Computed values

| Crystal | Space group | Case | Functional | Remark | Result |
|---|---|---|---|---|---|
| tetragonal Al$_2$Pd$_9$Nb | P4/mmm | Pd-site Au (site 2 of 4), 1 of 36 replaced | DFT-r2SCAN | - | substitution energy 0.08 eV |
| orthorhombic Cu$_5$NiCo$_2$ | Pmm2 | neutral Co-on-Cu antisite defect (site 4 of 5), vs. pure elements, 32 atoms/cell | DFT-PBEsol | - | defect formation energy 0.46 eV |
| Rb2OsCl4Br2 | I4/mmm | - | DFT-PBEsol | - | density of states within about 0.2 eV of the Fermi level 0.583 states/eV per atom; spin polarisation near the Fermi level -99.14 %; largest spin moment on one atom 1.302 μB |
| tetragonal GaInAg$_2$Te$_4$ | I$\bar{4}$2m | (100) facet, 9.4 Å thin film | WC | doubtful: it includes the strain energy of another functional's geometry | surface energy 0.52 J/m² |